Calculated properties

[Si(OH)<sub>3</sub>(H<sub>2</sub>O)<sub>2</sub>]⁺ = [Si(OH)<sub>4</sub>] + H<sub>2</sub>O + H⁺ (aqueous) by ωB97M-V/SMD//B3LYP-D4 with 12 explicit outer waters (remark: this method missed its lab check; the method's mean absolute error on like measurements is 1.6 log units) -> −log₁₀ K<sub>a</sub> (T = 25 °C) -6.4, standard free energy of reaction (ΔG°_r, 25 °C) -36.4 kJ mol⁻¹
I–Xe pair (neutral atoms, isolated), lowest unrestricted SCF solution located by scalar-relativistic r²SCAN -> ⟨S^2⟩ at 2.4 Å separation 0.75, ⟨S^2⟩ at 2.6 Å separation 0.75, ⟨S^2⟩ at 2.8 Å separation 0.75, ⟨S^2⟩ at 3 Å separation 0.75, ⟨S^2⟩ at 3.25 Å separation 0.75, ⟨S^2⟩ at 3.5 Å separation 0.75
monoclinic (P21/c) HfO2 with In on 6.25% of the cation sites and compensating vacancies on 1.56% of the O sites, stress-free, one quasi-random Hf30In2O63 cell by HSE06 -> orientationally averaged static dielectric constant, clamped cell 16.7, smallest principal static relative permittivity, strain-clamped 14.2, intermediate principal static dielectric constant at constant strain 17.4, highest principal static k value at fixed strain 18.7
clean TiN(100), reaction [C6H5N]H* + Hf(NMe2)4 → [C6H5N]Hf(NMe2)3* + HNMe2 (Hf(NMe2)4 = tetrakis(dimethylamido)hafnium) at a full inhibitor layer of aniline (bound by aniline → C6H6N* + ½ H2; 4.5 per nm²), less one molecule per cell,, 1.78 nm² periodic slab model by rev-vdW-DF2//r²SCAN+rVV10 (remark: not checked against measurements; from a constrained structure, not a true saddle) -> ΔE<sub>TS</sub> (vs. separated reactants) 1.01 eV, activation barrier from the adsorbed state 1.60 eV
Y–Cs pair (neutral atoms, isolated), lowest potential curve found, separated-atom asymptote set to zero by scalar-relativistic ωB97M-V (remark: not checked against measurements) -> V(r = 0.35 Å) 8308.7 eV, V(r = 0.4 Å) 5696.1 eV, V(r = 0.45 Å) 4083.2 eV, V(r = 0.5 Å) 3037.7 eV, V(r = 0.6 Å) 1762.7 eV, V(r = 0.7 Å) 1038.5 eV
gaseous RhH3, name: rhodium trihydride by B2GP-PLYP-D3(BJ)//ωB97X-D3(BJ) (remark: not checked against measurements) -> IE_v 9.44 eV, adiabatic ionisation potential (AIP) for forming the rearranged cation 8.60 eV, vertical EA 0.10 eV, AEA 0.32 eV, negative-ion vertical detachment energy 2.83 eV
reaction CH3CH(CH3)NC(CH3)(O)NCH(CH3)CH3* → iPr-amd* + O* on Co(0001), iPr-amd: N,N'-diisopropylacetamidinate by rev-vdW-DF2 -> C–O distance in the transition state, breaking bond 1.68 Å, absolute value of the transition-state imaginary frequency, frozen slab 381 cm^-1, net charge on the adsorbate at the saddle point (Bader partitioning) -1.24 e, ZPE(TS) − ZPE(reactant state) -0.03 eV
reaction in which peracetic acid oxidizes the Si–Ge bond of the SiGe model cluster SiH<sub>2</sub>(GeH<sub>3</sub>)–GeH<sub>3</sub> in water, with 3 more explicit water molecules and 1 mol dm⁻³ etchant, oxidation in more than one step, not the most favourable route found by r²SCAN-D4/SMD//B3LYP-D4 (remark: this method missed its lab check; ωB97M-V's barriers for Ge and SiGe are far above those from measured etch rates) -> Gibbs energy of activation at 25 °C taken as the largest increase from the reactants or any preceding minimum 80.6 kJ mol⁻¹
amorphous Si<sub>3</sub>N<sub>4</sub>, surface groups: 4.3 NH<sub>2</sub>/nm² + 4.3 NH/nm², reaction [C2H4S2]H* + HfCl4 → [C2H4S2]HfCl3* + HCl at a full inhibitor layer of 1,2-ethanedithiol (bound by ethanedithiol + NH2* → C2H5S2* + NH3; 3.4 per nm²), supercell area 1.16 nm², p<sub>gas</sub> = 10 Pa by transition-state theory on optB88-vdW//r²SCAN+rVV10 (remark: not checked against measurements; its edge-sharing tetrahedra may be unusually reactive; one patch of a glass that a learned potential made; the reference layer relaxed to a lower form; the slab has a lower form; with estimated vibrations) -> base-10 logarithm of the per-site net rate in s⁻¹ at 150 °C, assuming no competing reactions 0.5, base-10 logarithm of the per-site net rate in s⁻¹ at 250 °C, assuming no competing reactions 1.0, base-10 logarithm of the per-site net rate in s⁻¹ at 350 °C, assuming no competing reactions 0.8
the gas-phase reaction SiCl3(CH2CH2CH3) + Si(OH)(CH3)(OSiH3)2 → Si(CH3)(OSiH3)2(OSiCl2(CH2CH2CH3)) + HCl, second reactant: a molecular model of a silanol beside a methyl; surface modeled: a low-k organosilicate by transition-state theory with Eckart tunneling on PW6B95-D3(BJ)//ωB97X-D3(BJ) (remark: not checked against measurements; part of the path wasn't followed, so the barrier may be higher) -> log10 k<sub>HPL</sub> at 100 °C (k in cm³/molecule/s) -23.8, log10 k<sub>HPL</sub> at 200 °C (k in cm³/molecule/s) -22.5, log10 k<sub>HPL</sub> at 300 °C (k in cm³/molecule/s) -21.6, log10 k<sub>HPL</sub> at 400 °C (k in cm³/molecule/s) -21.0
hydroxylated β-Ga<sub>2</sub>O<sub>3</sub>(010) surface (5.8 terminal OH nm⁻², 5.8 bridging OH nm⁻²), reaction O-H* + Hf(NEtMe)4 → O-Hf(NEtMe)3* + HNEtMe (first ligand exchange), 1.37 nm² simulation cell by r²SCAN+rVV10 -> transition-state interatomic distance of the H–N bond made in the reaction 1.44 Å, transition-state interatomic distance of the Hf–O bond made in the reaction 2.31 Å, TS bond length of the O–H bond that is cleaved 1.12 Å, TS bond length of the Hf–N bond that is cleaved 2.20 Å, lower bound on the size of the imaginary frequency along the reaction coordinate at the TS 609 cm^-1
clean Pt(111), ordered monolayer of the thiol C6H6S (R-SH → RS* + ½ H2, R = phenyl), 5 molecules/nm², 2 per cell by optB88-vdW on rev-vdW-DF2 geometries (remark: this kind of calculation missed its lab check; such changes were mostly too negative; noisy by about 0.05 eV) -> work function shift relative to the uncoated surface -2.43 eV
bond scission of adsorbed CH<sub>3</sub>N(C)CH<sub>3</sub> that gives CH<sub>3</sub>N(C)CH<sub>2</sub>* and H* on rhodium (111) by harmonic transition-state theory on RPBE//rev-vdW-DF2 -> log10(k<sub>1</sub>/s⁻¹), forward step, T = 200 °C -0.9, log10(k<sub>1</sub>/s⁻¹), forward step, T = 300 °C 1.4, log10(k<sub>1</sub>/s⁻¹), forward step, T = 400 °C 3.0, log10 of the backward rate constant in site⁻¹ s⁻¹ at 300 °C and unit coverages 8.4
O replacing one S atom in isolated 1L puckered GeS by rev-vdW-DF2 -> equilibrium charge state at midgap 0.00 e
MoSi<sub>2</sub> (I4/mmm, no. 139), Ru substituting for Si (RuSi) by RPBE (remark: not checked against measurements) -> ΔE<sub>f</sub> relative to the most stable Ru site (Mo-rich limit set by E<sub>f</sub> = 0 for a native defect) 0.00 eV, ΔE<sub>f</sub> relative to the most stable Ru site (Si-rich limit set by E<sub>f</sub> = 0 for a native defect) 7.35 eV, formation energy relative to the most stable Ru site, at the midpoint of the chemical potential range 3.33 eV
CH<sub>3</sub> on HfN(100) with mixed Hf/N termination, periodic surface cell of 1.03 square nanometres by RPBE//rev-vdW-DF2 (remark: not checked against measurements; the surface itself rearranges; at best metastable in rev-vdW-DF2; a forced packing, past saturation; the program warned about an electronic state) -> ΔE<sub>ads</sub> per adsorbate (mean, 13.6 nm^-2, negative = exothermic) -0.35 eV
H–Si(100)(2×1) with one Si–H bond per dimer atom, band of the scissor of CH2 bonded to C and Si (one mode per cell) at the reacting site after the step Si-H* + Si(nPr)(OMe)3 → Si-Si(nPr)(OMe)2* + MeOH, slab model with a cell area of 1.2 nm² by PBEsol (remark: the product may have lower forms) -> wave number (harmonic) 1363 cm^-1
interstitial hydrogen in amorphous indium gallium zinc oxide (In:Ga:Zn = 1:2:1), E<sub>F</sub> at CBM, ½H<sub>2</sub> as reference state, 171-atom structure no. 8 by HISS (remark: a learned potential made the glass; the activation energy is too high, to judge by measurements; the highest saddle's energy is only estimated) -> E<sub>form</sub>,min + E<sub>mig</sub> (long-range), charge +1 0.99 eV
amorphous In-Zn oxide (In:Zn = 1:3), O atom (bonded to 4 Zn at 1.98 to 2.14 Å), defect-free, quenched sample 1 by r2SCAN (remark: such values missed their lab check; a learned potential made the glass) -> C_Q (e²qQ/h) of ¹⁷O -1.83 MHz, electric field gradient asymmetry parameter 0.67
L12 Ru<sub>3</sub>Nb (Pm-3m, no. 221) by RPBE (remark: not checked against measurements) -> A<sub>FS</sub> (sum of spin-up and spin-down) 61.7 Å⁻², average Fermi velocity 5.99 ×10⁵ m/s, density of states at the Fermi level 1.11 states/(eV atom)
(CH<sub>3</sub>)<sub>3</sub>CNH on Si-terminated tetragonal WSi<sub>2</sub>(112) by optB88-vdW//rev-vdW-DF2 (remark: the same calculation in rev-vdW-DF2 missed its lab check) -> formation energy (gas-phase references: CH<sub>4</sub>, NH<sub>3</sub>, H<sub>2</sub>) 1.21 eV
amorphous phase of In-Ga-Zn-O with 1:1:4 cation stoichiometry, O atom (bonded to 4 Zn; 2.48 Å from the defect) at an O vacancy (charge +2; the missing O was bonded to 1 In and 3 Zn; nearest metals Zn at 1.9 Å, Zn at 2.1 Å, In at 2.2 Å, Zn at 2.5 Å and Zn at 3.6 Å) by r2SCAN (remark: such values missed their lab check; a learned potential made the glass) -> C_Q (e²qQ/h) of ¹⁷O 1.86 MHz, electric field gradient asymmetry parameter 0.60
non-crystalline HfF<sub>4</sub>, reaction Hf(CH3)3* + F* → Hf vacancy + HfF(CH3)3(g) at a top Hf atom (originally bonded to 6 F), in-plane supercell area: 1.39 nm2 by RPBE//r²SCAN+rVV10 (remark: not checked against measurements; one site of one small amorphous model) -> desorption energy of the etching product 0.01 eV
amorphous phase of In-Ga-Zn-O with 3:2:1 cation stoichiometry, O atom (bonded to 1 In, 1 Ga and 1 Zn; 2.85 Å from the defect) at interstitial H (charge -1; as a hydroxyl; nearest metals Zn at 2.3 Å, In at 2.5 Å, Ga at 2.6 Å, In at 2.8 Å and In at 3.4 Å) by r2SCAN (remark: such values missed their lab check; a learned potential made the glass; it may ionize in a larger cell; metals trap two of the electrons, and in HSE06 such forms are almost never as stable as charge +1) -> C_Q (e²qQ/h) of ¹⁷O 4.22 MHz, electric field gradient asymmetry parameter 0.88
gaseous Ni(O)H, name: hydridooxonickel by PBE0-D3(BJ)//ωB97X-D3(BJ) (remark: a ground state's spin is unsure) -> change in electronic energy from quartet to doublet 0.17 eV
SiClF adsorbed on the NiSi (010) facet terminated by nickel and silicon (b axis shortest, c axis longest) by RPBE//rev-vdW-DF2 (remark: the same calculation in rev-vdW-DF2 missed its lab check) -> formation energy relative to HF(g), SiH<sub>4</sub>(g), HCl(g) and H<sub>2</sub>(g) -2.32 eV
α-cristobalite SiO<sub>2</sub>(101) surface with 4.9 single silanol groups per nm², band of the rock of CH3 bonded to Si (the lower in wavenumber of 2 such; one mode per cell) at the reacting site after the step O-H* + SiMe2(NMe2)2 → O-SiMe2(NMe2)* + HNMe2, slab model with a cell area of 1.6 nm² by rev-vdW-DF2 (remark: such values missed their lab check in r2SCAN+rVV10; the product may have lower forms) -> wave number (harmonic) 730 cm^-1
dissociation of adsorbed SiH<sub>3</sub>N(CH<sub>3</sub>)<sub>2</sub> into SiH<sub>2</sub>N(CH<sub>3</sub>)<sub>2</sub>* and H* on Si-terminated NbSi<sub>2</sub>(10-12) by harmonic transition-state theory on r²SCAN+rVV10//rev-vdW-DF2 (remark: the same calculation in rev-vdW-DF2 missed its lab check on barriers; it probably has a faster way to split) -> log10(k<sub>1</sub>/s⁻¹), forward step, T = 200 °C 13.0, log10(k<sub>1</sub>/s⁻¹), forward step, T = 300 °C 13.1, log10(k<sub>1</sub>/s⁻¹), forward step, T = 400 °C 13.1, log10 of the backward rate constant in site⁻¹ s⁻¹ at 300 °C and unit coverages 8.1, log₁₀ of the surface reaction probability per collision from the gas phase at 300 °C 0.0
a free-standing (010) film of 6 cation layers cut from monoclinic (P21/c) ZrO2, with 2 × (O replaced by 2 F) on each face per 27 Å² cell by r²SCAN+rVV10 (remark: the same calculation in HSE06 missed its lab check; the k-mesh can miss a band edge) -> E<sub>vac</sub> − E<sub>VBM</sub>(bulk) averaged over both surfaces 9.04 eV
bare m-HfO<sub>2</sub>(-111) surface, one impact of a neutral 35 eV Ar atom, normal incidence, impact parameters 0.80 Å to O (1.2 Å deep) and 1.59 Å to Hf (1.2 Å deep), slab at 0 K, depth measured from the topmost host atom, positive inward by r²SCAN molecular dynamics (remark: one trajectory, not a mean) -> change in potential energy ΔU at t = 40.1 fs 13.92 eV, change in potential energy ΔU at t = 79.4 fs 20.36 eV, change in potential energy ΔU at t = 119.8 fs 20.87 eV, change in potential energy ΔU at t = 175.9 fs 17.41 eV, change in potential energy ΔU at t = 211.9 fs 16.23 eV, change in potential energy ΔU at t = 253.9 fs 13.03 eV
germanium–hydrogen bond cleavage by HCl in aqueous media for germanium modeled as a GeH(GeH<sub>3</sub>)<sub>2</sub>–H cluster, 3 more waters included explicitly, 1 mol dm⁻³ etchant with its components already associated, proceeds directly with no adduct by ωB97M-V/SMD//B3LYP-D4 (remark: this method missed its lab check; the change with temperature is unreliable; ωB97M-V's barriers for Ge and SiGe are far above those from measured etch rates) -> Gibbs energy of activation at 80 °C taken as the largest increase from the reactants or any preceding minimum 124.6 kJ mol⁻¹, log10 of the Eyring rate constant per bond (s⁻¹) at 80 °C and 1 M preassociated etchant -5.6
the third transition state in the aqueous cleavage of the Si-Si bond of SiH2(OH)-SiF3 (a cluster model of silicon) by OH⁻, 3 further explicit waters, etchant at 1 mol/L, associative path; at this point: 2 Si-O bonds form and H transfer by ωB97M-V/SMD//B3LYP-D4 -> IAO partial charge of the central Si 1.35 e, IAO partial charge of the leaving silicon atom 1.41 e, Wiberg bond index of the forming Si–O bond 0.46